At the r2SCAN level, TmMn6Ge6 (P6/mmm) shows a mean Bader charge (Tm) of 1.56 e, a mean Bader charge (Mn) of 0.26 e and a mean Bader charge (Ge) of -0.52 e. According to r2SCAN, tetragonal Hf3AuIn2 (P4/mmm) has a mean Bader charge (Hf) of 1.02 e, a mean Bader charge (Au) of -1.45 e and a mean Bader charge (In) of -0.81 e. According to r2SCAN, Zr2(PO4)3 (R-3c) has a mean Bader charge (Zr) of 2.83 e, a mean Bader charge (P) of 3.92 e and a mean Bader charge (O) of -1.45 e. According to r2SCAN, tetragonal Cr4Ir5Zn (P4/mmm) has a mean Bader charge (Cr) of 0.98 e, a mean Bader charge (Ir) of -0.89 e and a mean Bader charge (Zn) of 0.50 e. At the r2SCAN level, La2Pt9Al (Cmmm) shows a mean Bader charge (La) of 1.77 e, a mean Bader charge (Pt) of -0.62 e and a mean Bader charge (Al) of 2.06 e. According to r2SCAN, monoclinic SnTaSe2 (C2) has a mean Bader charge (Sn) of 0.34 e, a mean Bader charge (Ta) of 1.51 e and a mean Bader charge (Se) of -0.93 e. At the r2SCAN level, marcasite LiO2 (Pnnm) shows a mean Bader charge (Li) of 0.90 e and a mean Bader charge (O) of -0.45 e. According to r²SCAN+rVV10, pyrite-type CuS2 has a mean Bader charge (Cu) of 0.68 e and a mean Bader charge (S) of -0.34 e. At the r2SCAN level, orthorhombic MgPtSi (Pnma) shows a mean Bader charge (Mg) of 1.65 e, a mean Bader charge (Pt) of -2.12 e and a mean Bader charge (Si) of 0.46 e. According to r²SCAN+rVV10, Tb7IrBr12 (R-3) has a mean Bader charge (Tb) of 1.72 e, a mean Bader charge (Ir) of -3.16 e and a mean Bader charge (Br) of -0.74 e. According to r²SCAN+U, KCoPO4·H2O (Pc) has a mean Bader charge (K) of 0.88 e, a mean Bader charge (Co) of 1.46 e, a mean Bader charge (H) of 0.63 e, a mean Bader charge (P) of 3.85 e and a mean Bader charge (O) of -1.49 e. According to r2SCAN, tetragonal Ag5(BF4)F4 (I-4) has a mean Bader charge (Ag) of 0.76 e, a mean Bader charge (B) of 2.52 e and a mean Bader charge (F) of -0.79 e. At the r2SCAN level, thiospinel MnCr2S4 shows a mean Bader charge (Mn) of 1.25 e, a mean Bader charge (Cr) of 1.42 e and a mean Bader charge (S) of -1.02 e. According to r2SCAN, tetragonal EuNi2SiP (I4mm) has a mean Bader charge (Eu) of 1.37 e, a mean Bader charge (Ni) of -0.24 e, a mean Bader charge (Si) of 0.08 e and a mean Bader charge (P) of -0.98 e. According to r²SCAN+rVV10, Y5AsTe5 (C2/m) has a mean Bader charge (Y) of 1.76 e, a mean Bader charge (As) of -2.00 e and a mean Bader charge (Te) of -1.36 e. According to r2SCAN, orthorhombic ZrCoAl3 (Pnma) has a mean Bader charge (Zr) of 1.25 e, a mean Bader charge (Co) of -4.28 e and a mean Bader charge (Al) of 1.01 e. According to r2SCAN, cubic YNi4In (F-43m) has a mean Bader charge (Y) of 1.59 e, a mean Bader charge (Ni) of -0.45 e and a mean Bader charge (In) of 0.23 e. At the r2SCAN level, monoclinic V5Al2H2 (C2/m) shows a mean Bader charge (V) of 0.32 e, a mean Bader charge (Al) of -0.08 e and a mean Bader charge (H) of -0.71 e. According to r²SCAN+rVV10, monoclinic K2Mg2SeS2 (C2/m) has a mean Bader charge (K) of 0.81 e, a mean Bader charge (Mg) of 1.66 e, a mean Bader charge (Se) of -1.60 e and a mean Bader charge (S) of -1.67 e. According to r2SCAN, tetragonal Ru2MoGa (P4/mmm) has a mean Bader charge (Ru) of -0.61 e, a mean Bader charge (Mo) of 0.73 e and a mean Bader charge (Ga) of 0.50 e. At the r2SCAN level, cubic GeSi64 (P-43m) shows a mean Bader charge (Ge) of 0.14 e and a mean Bader charge (Si) of 0.00 e. According to r²SCAN+rVV10, monoclinic Sc6Bi3Sb2Te (C2/m) has a mean Bader charge (Sc) of 1.56 e, a mean Bader charge (Bi) of -1.54 e, a mean Bader charge (Sb) of -1.67 e and a mean Bader charge (Te) of -1.39 e. According to r2SCAN, monoclinic ordered MgGa0.5Al0.5 (P21/m) has a mean Bader charge (Mg) of 1.50 e, a mean Bader charge (Ga) of -2.47 e and a mean Bader charge (Al) of -0.53 e. According to r2SCAN, tetragonal CaNiRhGe2 (I-4m2) has a mean Bader charge (Ca) of 1.41 e, a mean Bader charge (Ni) of -0.17 e, a mean Bader charge (Rh) of -0.71 e and a mean Bader charge (Ge) of -0.27 e.